Computed values

PBEsol gives LaCoGe<sub>2</sub>Si (space group #107) a volume of 17.5 Å³/atom.